- CdZn4Te4Se (Imm2), interstitial H, in the growth that favours it most: r2SCAN+rVV10 with HSE06 band edges formation energy at the VBM for charge state +1 1.19 eV, formation energy at the VBM for charge state 0 2.69 eV, formation energy at the VBM for charge state -1 3.25 eV
- beta-silicon carbide, point defect Pd_i: HSE06 (remark: further charges may be stable) double donor level (2+/+) above E_v 0.13 eV, double donor level (2+/+) below E_c 2.10 eV, donor level (+/0) above E_v 0.93 eV, donor level (+/0) below E_c 1.30 eV
- θ-Al2O3 (C2/m), Ga on Al's site next to a vacancy of Al: HSE06 (remark: Ga_Al–v_Al(-3) may not be converged; shallow levels aren't counted) lowest stable q -3 e
- (103) Os2Al3 surface (I4/mmm), terminated by Al over Os: r2SCAN outward relaxation of surface Al atoms relative to the slab center -0.03 Å
- (001) Na4AuTl surface (Fmmm), terminated by a half-occupied layer of Na over Tl: r2SCAN average surface stress (f_xx + f_yy)/2 (positive in tension) 0.5 N/m
- zinc-blende cadmium telluride, V_Cd–V_Cd center: HSE06 (remark: v_Cd–v_Cd can rearrange into a lower defect) triple acceptor level (2-/3-) above E_v 1.35 eV, triple acceptor level (2-/3-) below E_c 0.16 eV
- Cd2SeS (P-4m2), point defect V_Se: HSE06 (remark: further charges may be stable) transition level (2+/0) above E_v 1.17 eV, transition level (2+/0) below E_c 0.59 eV
- SrZnO2 (Pnma), (001) surface, ending in O over SrZn, from the bulk band edges: HSE06 E_vac − E_VBM 6.37 eV
- Li4Ta3NbO12 (R3), Co on Li's site, site 3a at 0 0 0.75: r2SCAN with HSE06 band edges (remark: further charges may be stable) number of unpaired electrons in the +4 charge state 2, number of unpaired electrons in the +3 charge state 1, number of unpaired electrons in the +2 charge state 0.00, number of unpaired electrons in the +1 charge state 3, number of unpaired electrons in the 0 charge state 2
- (100) chromium arsenate surface (Imma), terminated by O (out of 3 O) over CrAsO2 and, on the other side, terminated by 2 O (out of 3 O) over 2 O, Cr2As2, 2 O, 3 O and CrAsO2: r2SCAN+U surface energy averaged over both terminations 1.09 J m⁻², energy of occupied surface states above the valence band maximum 0.82 eV, surface LUMO depth below the bulk conduction band minimum 0.52 eV, average isotropic surface stress (positive = tensile) 0.3 N/m
- (110) La3BiSe6 surface (Cmc21), terminated by Se over La, from the bulk band edges: r2SCAN+rVV10 E_vac − E_VBM 5.46 eV
- Co4N (Pm-3m), (111) surface, ending in N over 4 Co: r2SCAN vacuum work function 5.72 eV
- tin(II) oxysulfate (P-421c), point defect F_O, 8e site (0.15, 0.32, 0.44): DD-RSH-CAM transition level (+/-) above E_v 2.88 eV, transition level (+/-) below E_c 2.94 eV
- monoclinic CsSnCl3 (P21/c), (011) surface, ending in Cl over Sn, Cl and Sn: r2SCAN+rVV10 energy of occupied surface states above the valence band maximum 0.59 eV, average surface stress (f_xx + f_yy)/2 (positive in tension) 0.1 N/m
- Nb0.25Ta0.75ON (P21/c), random solid solution: r2SCAN E_f -2.13 eV/atom
- Bi2GeO5 (Cmc21), point defect Pb_Bi: HSE06 transition level (+/-) above E_v 1.15 eV, transition level (+/-) below E_c 2.65 eV
- anatase titanium dioxide, point defect Y_Ti: HSE06 acceptor level (0/-) above E_v 0.94 eV, acceptor level (0/-) below E_c 2.70 eV
- Zn2OS (I-42d), N on O's site: r2SCAN with HSE06 band edges zero-phonon transition energy for electron capture by the q = 0 defect 1.54 eV, lattice relaxation energy for electron capture by the 0 charge state 0.30 eV, ⟨ħω⟩ (e⁻ capture, initial q = 0) 40 meV, Huang–Rhys factor (lower bound) for electron capture in the 0 charge state 7.4, classical ΔE_b for nonradiative electron capture at charge 0 1.29 eV, luminescence band maximum for radiative capture of an electron by the defect with charge 0 1.24 eV
- NiCoMnTe3 (P21/m): r2SCAN+rVV10 cell volume per atom 22.5 A^3/atom
- SrIn (Fdd2), (111) surface, ending in In over Sr and In: r2SCAN vacuum work function 2.99 eV
- calcium ferrite-type magnesium aluminate (Pnma), point defect Li_Mg: r2SCAN with HSE06 band edges (remark: further charges may be stable) acceptor level (0/-) above E_v 1.36 eV, acceptor level (0/-) below E_c 5.77 eV
- Ca3InP3 (Pnma), point defect V_P, Wyckoff position 4c at (0.25, 0.25, 0.63): r2SCAN with HSE06 band edges (remark: further charges may be stable) number of unpaired electrons in the +3 charge state 0.00, number of unpaired electrons in the +1 charge state 0.00, number of unpaired electrons in the 0 charge state 1
- Ti2FeSi2 (C2/m), (010) surface, ending in Ti2FeSi2 over Ti2FeSi2: r2SCAN average surface stress (f_xx + f_yy)/2 (positive in tension) 0.7 N/m
- yttrium oxyfluoride (R-3m), migration of the Sc_Y–V_Y pair, rhombohedral, -3 charge state: r2SCAN E_mig within the (0 0 1) plane 3.01 eV, highest TS energy among impurity hops 2.72 eV, upper-bound migration barrier for 3D percolation 3.55 eV